Computed values

| compound | space group | system | functional | result |
|---|---|---|---|---|
| MgLa | P4/nmm | - | DFT-PBEsol | ρab (phonon-limited, 300 K) 51.66 μΩ-cm; phonon resistivity ρph parallel to c at room temperature 50.96 μΩ-cm; e-ph coupling constant 1.137; conduction-electron mean free path at room temperature 2.476 nm |
| MgZrIrNi | F-43m | - | HISS | min. optical phonon freq. at Γ (imag. as negative) 141.1 cm^-1 |
| Mg3Hg2O5 | I4/mmm, No. 139 | - | DFT-r2SCAN | density 7.755 g/cm^3; average nearest-neighbour interatomic distance 2.105 Å; lattice parameter a 3.175 Å; cell length c 23.54 Å; average Hg-site bond length (6 nearest neighbors) 2.430 Å |
| Cs3TeH | Pm-3m | - | DFT-r2SCAN | calculated band gap Eg 2.81 eV |
| BaRhAsO6 | P312 | - | DFT-PBEsol | net spin moment 0.22 Bohr magnetons per atom |
| AgCuIn | I4mm, No. 107 | - | DFT-HSE06 | DOS within ~0.2 eV of EF 0.209 states/eV per atom; average Fermi velocity 13.52 10⁵ m/s |
| NaIn2GaI4 | P2/m, No. 10 | +1.5% uniaxial strain along [001] | DFT-r2SCAN | min. optical phonon freq. at Γ (imag. as negative) 18.63 cm^-1; orientationally averaged electronic relative permittivity εr,∞ 5.949; long-wavelength refractive index n∞ averaged over polarisation directions 2.439 |
| CaCuO2 | Cmmm, No. 65 | - | PET-OMat-S (machine-learned potential) | cell volume per atom 12.0 Å³ per atom |